Simulation summary

CuPt-ordered Ga2PAs, (11-20) slab, 7.8 Å thick film / HSEsol / electron affinity 3.86 eV
Ba2In2AsP (Pmn21) / HSE06 hybrid DFT (remark: doubtful: it includes the strain energy of another functional's geometry) / enthalpy of mixing ΔH_mix from the Pnma end members BaInP and BaInAs 1.947 meV atom⁻¹
CsLaIn2I6 (R3), Cd substituting for In (site 1 of 2), 25% Cd doping / optPBE-vdW / calculated widest band gap in the vicinity of the Fermi level 1.076 eV / calculated energy of the lowest unoccupied state relative to the highest occupied state 0.102 eV
InSiTe3 (P-31m), sheet, thickness 1 layer / PBEsol+D3 / harmonic mean of the directional hole effective masses 0.290 m₀